r2SCAN meta-GGA run on Ta5GeB2 (I4/mcm) finished: bulk modulus = 249 GPa
r2SCAN meta-GGA run on yttrium neptunium sulfide Y2NpS3 (I4/mmm) finished: bulk modulus = 95 GPa
r²SCAN+rVV10 run on Na2HgSnSe4 (I-4) finished: bulk modulus = 23 GPa
r²SCAN+rVV10 run on ruarsite (RuAsS) finished: bulk modulus = 171 GPa